Calculated properties

CaBi2TiO6 (space group #146)
functional: r2SCAN meta-GGA
vibrational free energy (50 K): 55 meV/atom
vibrational free energy (100 K): 52 meV/atom
vibrational free energy (200 K): 39 meV/atom
vibrational free energy (298 K): 18 meV/atom
vibrational free energy (600 K): -85 meV/atom
vibrational free energy (1000 K): -278 meV/atom

CaBiO(CO3)F (space group #54), hole carriers
functional: r2SCAN + spin-orbit coupling
remark: The holes are so heavy that they may hop rather than move in bands, which the calculation assumes
Seebeck coefficient at 600 K (doping 1e+18 per cm³): 835 μV/K
Seebeck coefficient at 600 K (doping 1e+19 per cm³): 636 μV/K
Seebeck coefficient at 600 K (doping 1e+20 per cm³): 438 μV/K
Seebeck coefficient at 600 K (doping 1e+21 per cm³): 238 μV/K

neodymium oxytungstate (Nd2WO6) (space group #19)
functional: r2SCAN meta-GGA
mean phonon frequency (Nd): 140 cm-1
mean phonon frequency (W): 190 cm-1
mean phonon frequency (O): 433 cm-1

BeCdSi2As4 (space group #82), temp. 600 K
functional: r2SCAN meta-GGA
frequency below which heat is carried (50%): 42 cm-1
frequency below which heat is carried (90%): 124 cm-1

KLu3F10 (space group #186)
functional: r2SCAN meta-GGA
energy above hull: 0.0 meV/atom
cohesive energy: 5.85 eV/atom
density: 6.86 g/cm³

magnesium acetylide (MgC2) (space group #136)
functional: r2SCAN meta-GGA
calculated band gap: 2.90 eV

potassium calcium chloride (KCaCl3) (space group #221), negative charge carriers (e⁻)
functional: HSE06 + spin-orbit coupling
Seebeck coefficient at 300 K (doping 1e+18 per cm³): -393 μV/K
Seebeck coefficient at 300 K (doping 1e+19 per cm³): -203 μV/K
Seebeck coefficient at 300 K (doping 1e+20 per cm³): -63 μV/K

Ba2SrGa2As4 (space group #12), negative charge carriers (e⁻)
functional: r2SCAN + spin-orbit coupling
remark: The undoped crystal's own electrons and holes change the coefficient by 10 μV/K or more up to 10¹⁸ per cm³ at 300 K, up to 10¹⁹ at 600 K and up to 10²⁰ at 900 K, and the second set's often at heavier doping and lower temperature too. Those values hang on the gap, and on giving electrons and holes the same relaxation time. r2SCAN usually makes a gap too narrow. HSE06 gives these bands a gap of 0.44 eV
Seebeck coefficient at 600 K (doping 1e+18 per cm³): -99 μV/K
Seebeck coefficient at 600 K (doping 1e+19 per cm³): -162 μV/K
Seebeck coefficient at 600 K (doping 1e+20 per cm³): -170 μV/K
Seebeck coefficient at 600 K (doping 1e+21 per cm³): -25 μV/K

SnC2O4 (space group C2/c)
functional: r2SCAN+rVV10
highest mode slope: -1.0 cm-1/GPa
highest mode Gruneisen parameter: -0.01
least Gruneisen parameter of modes from 50 cm-1: -0.1
bulk modulus: 19 GPa

CsNdP4O12 (space group P21)
functional: r2SCAN meta-GGA
highest polar longitudinal frequency: 1350 cm-1

Rb2W2O7 (space group P21/c)
functional: r2SCAN meta-GGA
mean longitudinal polar phonon: 60 meV

K5Te3 (space group #87)
functional: r2SCAN+rVV10
highest phonon frequency: 182 cm-1
mean phonon frequency: 92 cm-1
Debye temperature of the mean phonon frequency: 176 K
widest phonon gap: 0 cm-1
zero point energy: 17.1 meV/atom
isochoric specific heat at 298 K: 0.339 J/(g K)